Simulation summary

formula	symmetry	method	density [g/cm³]	mean distance to the nearest neighbour [Å]	lattice constant a [Å]	mean distance from the In site to its 6 nearest neighbours [Å]	experiment
In (indium metal)	Pm-3m	PBEsol	7.055	3.001	3.001	3.001	In (distorted ccp, I4/mmm): density 7.31 g/cm³